Relaxed structures from a DFT study of the ligand transfer O* + PCl3 → O-PCl2* + Cl*, which hands Cl to a top Y atom (originally bonded to 5 O) on bare bixbyite Y2O3(111)

They can include metastable forms and reference structures, such as a clean host or a free molecule. Learned potentials proposed many of the starting structures, and made any amorphous part.

A slab (Cl3O72PY48), relaxed in r2SCAN+rVV10 with the first 40 atoms held:
124
Lattice="14.9658 0 0 -7.4829 12.9608 0 0 0 25" pbc="T T F"
O -0.028 6.558 6
O -1.793 9.699 6
O 1.81 9.658 6.001
O 3.585 6.307 6.317
O -3.818 6.697 6.316
O 0.222 12.912 6.317
O 9.199 3.11 6.449
O 7.665 6.412 6.45
O 10.955 0.029 6.457
O 5.573 3.434 6.451
O 2.027 3.454 6.459
O 9.457 9.473 6.458
Y -0.003 8.639 6.75
Y 7.278 2.026 6.811
Y 9.565 5.29 6.811
Y 5.596 5.64 6.811
Y -1.866 5.791 6.893
Y 3.394 8.45 6.894
Y -1.538 11.675 6.894
Y 11.103 2.109 7.04
Y 3.754 2.286 7.041
Y 1.62 5.534 7.039
Y 7.582 8.562 7.041
Y -3.504 8.785 7.039
Y 1.873 11.597 7.039
Y 0.318 2.337 7.259
Y -5.621 11.512 7.259
Y 5.294 12.068 7.259
O 1.976 0.774 7.368
O 13.301 1.325 7.368
O 7.161 10.857 7.368
O 5.379 0.816 7.641
O 11.563 4.25 7.64
O 5.496 7.889 7.642
O -0.355 4.382 7.806
O 3.86 10.463 7.806
O -3.515 11.071 7.805
O -1.696 7.598 8.076
O 1.743 7.694 8.076
O -0.058 10.624 8.076
O 7.553 2.274 8.996
O 5.677 5.263 8.983
O 9.202 5.395 8.977
O 10.987 1.903 9.223
O 3.65 2.486 9.223
O 7.817 8.57 9.21
O -4.063 8.645 9.346
O 0.288 2.114 9.445
O 2.009 5.139 9.359
O -5.808 11.659 9.431
O 2.024 12.145 9.367
O 5.512 12.156 9.432
Y 2.138 0.882 9.829
Y 5.603 1.306 9.837
Y 11.012 4.156 9.807
Y 5.849 7.464 9.809
Y 7.168 10.672 9.824
Y 13.122 1.398 9.867
Y -0.003 4.327 10.015
Y 7.493 4.321 10.019
Y -3.762 10.793 10.004
Y 3.732 10.801 10.016
Y 3.936 4.493 10.191
Y 1.821 7.271 10.216
Y 9.378 7.298 10.225
Y -2.15 7.751 10.189
Y 0.298 10.914 10.198
Y 9.099 1.182 10.268
O -0.289 6.539 10.604
O 1.989 9.461 10.629
O -1.725 9.932 10.56
O -2.008 3.516 10.676
O 5.454 9.464 10.665
O -3.444 12.939 10.671
O 11.324 6.151 10.818
O 3.954 6.746 10.812
O 7.174 0.047 10.905
O 5.789 3.216 11.112
O 9.281 3.392 11.091
O 7.399 6.355 11.059
O 7.545 10.984 11.947
O 13.175 0.94 11.993
O 1.702 1.055 11.956
O 0.362 4.268 12.231
O -3.999 10.539 12.216
O 3.654 11.185 12.186
O 3.391 4.397 12.383
O 9.577 7.832 12.391
O 9.402 0.884 12.454
O 0.23 10.647 12.531
O 1.657 7.353 12.707
O -2 7.851 12.654
Y -1.918 10.059 12.739
Y -0.32 6.317 12.784
Y 2.209 9.63 12.878
Y -1.611 3.099 12.976
Y 11.21 6.367 12.99
Y 3.823 6.594 12.986
Y 5.623 10.024 12.973
Y -3.973 12.82 12.987
Y 9.013 9.938 13.146
Y 0.062 12.741 13.131
Y 1.83 2.843 13.15
Y 5.231 3.457 13.178
Y 7.679 6.633 13.222
Y 14.949 0.003 13.271
Y 11.504 0.131 13.284
Y 9.504 3.032 13.268
O 4.035 8.636 13.537
O -1.956 12.118 13.532
O -2.036 5.185 13.555
O 9.382 5.222 13.586
O 5.73 5.558 13.586
O 3.801 1.962 13.748
O 11.42 2.36 13.729
O 7.258 8.697 13.71
O 0.021 2.08 14.036
O -5.685 11.918 14.02
O 5.697 11.932 14.04
O 7.242 2.226 14.056
Cl 2.024 11.677 14.905
P 7 2.436 15.603
Cl 9.005 2.754 16.225
Cl 6.753 0.504 16.302
